HSE06 gives a complex of a P atom occupying a Si lattice site and a C vacancy in 4H-SiC (in its lowest form at each charge) (remark: it may have changed its form; not checked against measurements) a formation energy at +2% (001) biaxial strain relative to the unstrained crystal, charge state -1, Fermi level at the valence band maximum of -338 meV.

HSE06 gives a complex of a Si atom occupying a La lattice site and an O vacancy in hexagonal La$_{2}$O$_{3}$ (in its lowest form at each charge) (remark: it may have changed its form; not checked against measurements) a formation energy at +2% (001) biaxial strain relative to the unstrained crystal, charge state +3, Fermi level at the valence band maximum of 489 meV.

PBEsol gives Ni on Ti's site in rock-salt TiN (Fm-3m) (remark: it may have changed its form; not checked against measurements) a formation energy relative to the unstrained crystal at +2% biaxial strain in the (001) plane of -123 meV.

HSE06 predicts that a Mn atom occupying a Si lattice site in beta-Si$_{3}$N$_{4}$ (in its lowest form at each charge) (remark: the supercell may bias an open shell's anisotropy; it may have changed its form; not checked against measurements) has a strain-induced shift in formation energy under +2% in-plane biaxial strain on (001), charge state q = 0 of -183 meV.

HSE06 predicts that a complex of a Ti atom occupying a Hf lattice site and a native O interstitial in polar orthorhombic HfO$_{2}$ (Pca2$_{1}$) (in its lowest form at each charge) (remark: it may have changed its form; not checked against measurements) has a formation energy at +2% (001) biaxial strain relative to the unstrained crystal, charge state -2, Fermi level at the valence band maximum of -156 meV.

HSE06 predicts that a complex of an As atom occupying a Si lattice site and a H interstitial defect in alpha-quartz SiO$_{2}$ (P3$_{2}$21) (in its lowest form at each charge) (remark: the pair may not be bound; it may have changed its form; not checked against measurements) has a formation energy at +2% (001) biaxial strain relative to the unstrained crystal, charge state -2, Fermi level at the valence band maximum of -272 meV.

HSE06 predicts that a complex of a Hf atom occupying an In lattice site and a native O interstitial in Ga1 In1 O4 Zn1 (P2/m) (with its cations ordered, in its lowest form at each charge) (remark: the supercell may bias an open shell's anisotropy; it may have changed its form; not checked against measurements) has a formation energy at +2% (001) biaxial strain relative to the unstrained crystal, charge state +2, Fermi level at the valence band maximum of 242 meV.